Computed values

ordered Ge0.75Si0.25 (P3m1) by DFT-LDA -> mean atomic volume 21.6 Å^3/atom
PtCu3 (C2/m), -1.5% biaxial strain in the (100) plane by MEAM (force field) -> mean atomic volume 12.6 Å^3/atom
InAlN2 (P3m1), -1.5% uniaxial strain along [0001] by GGA-PBE -> mean atomic volume 13.2 Å^3/atom
HfMoCN (P-6) by PW91 -> mean atomic volume 12.1 Å^3/atom